Simulation summary

Task: estimate the PET-OMat-S (machine-learned potential) result for Co2PdPtSi4 (Pm).
Answer: bulk modulus K 173 GPa

Q: What does DFT (r2SCAN) give for Sb2SeTeZr2 (P2_1/m) (external pressure of 3 GPa)?
A: The unit cell dimension a is 8.525 angstrom, the lattice parameter b is 3.984 angstrom, the c-axis length is 8.252 angstrom, the density is 7.496 g/cm3, the average nearest-neighbour interatomic distance is 2.916 angstrom and the ⟨d_NN⟩ (Zr site, 9-fold coordination) is 3.031 angstrom.